r2SCAN predicts that the (100) surface of elpasolite Rb2NaYF6 (space group Fm-3m) (ending in half a plane of Rb2F2 over NaYF4) has a filled surface states above valence top of 0.19 eV and a tensile surface stress averaged over directions of 0.4 N/m.

r2SCAN gives the ordered W0.5Mo0.5O2 (100) surface (space group #2) (outermost layer half a plane of Mo, subsurface O) a work function of 3.76 eV.

r2SCAN gives the DyPS4 (101) surface (space group #142) (outermost layer 3 S, subsurface Dy2S2) (remark: 4f levels left out) a tensile surface stress averaged over directions of 0.2 N/m.

r²SCAN with HSE06 band edges gives a Br_S center in arsenopyrite-type FeSSb a transition level above valence band (+1/0) of 0.70 eV, a transition level below conduction band (+1/0) of 0.62 eV, a transition level above valence band (0/-1) of 1.26 eV and a transition level below conduction band (0/-1) of 0.05 eV.

r²SCAN with HSE06 band edges gives a V_Ta center in Bi4O11Ta2 (space group #2) (site 2i at 0.41 0.2 0.69, in the growth that favours it most) a formation energy with Fermi level at valence band top (charge +3) of 3.47 eV, a formation energy with Fermi level at valence band top (charge +2) of 4.25 eV, a formation energy with Fermi level at valence band top (charge 0) of 6.19 eV, a formation energy with Fermi level at valence band top (charge -1) of 7.12 eV, a formation energy with Fermi level at valence band top (charge -2) of 8.62 eV and a formation energy with Fermi level at valence band top (charge -3) of 10.24 eV.

HSE06 gives the MnO6Sr2Zr (311) surface (space group #225) (outermost layer O (out of SrO3), subsurface Mn, SrO3 and Zr, from the bulk band edges) an ionization energy of 6.82 eV.

r²SCAN+rVV10 with HSE06 band edges predicts that an Er_Bi center in Bi2SSe2 (space group #62) (site 4c at 0.01 0.25 0.17) (remark: further charges may be stable; 4f levels left out) has a transition level above valence band (+2/0) of 0.31 eV and a transition level below conduction band (+2/0) of 1.23 eV.

HSE06 gives interstitial Y in Y2Te3 (space group R-3m) (remark: further charges may be stable) a transition level above valence band (+3/+2) of 0.69 eV, a transition level below conduction band (+3/+2) of 0.82 eV, a transition level above valence band (+2/+1) of 1.06 eV and a transition level below conduction band (+2/+1) of 0.45 eV.